When Li₄Sr₃SnGeN₆ [#8] is calculated with LAK (remark: doubtful: it includes the strain energy of another functional's geometry), the energy of mixing from Li4Sr3Ge2N6 and Li4Sr3Sn2N6 in the C2/m structure is 5.520 meV/atom.